## ordered Sn₀.₂₅Ge₀.₁₂₅Si₀.₆₂₅ (#8), v_Sn⁰ (site 3 of 4), 48-atom cell, chemical potentials of the pure elements
AM05 results
remark: doubtful: it includes the strain energy of another functional's geometry
formation energy: 2.13 eV

## Hf3ZrN4 (P4/mmm), neutral Zr vacancy, 32-atom cell, from the pure elements
PET-MAD-S 1.6 (machine-learned potential) results
formation energy: 2.23 eV